Computed values

Q: What does HSE give for phosphorus-site sulfur in tetragonal Pd₅La₂P₂ [P4/mmm] (1 out of 8)?
A: The density of states within about 0.4 eV of the Fermi level is 0.230 states/eV per atom.

Q: What does vdW-DF-cx give for CuAg2O [C2/m]?
A: The density of states within about 0.4 eV of the Fermi level is 0.303 states/eV per atom.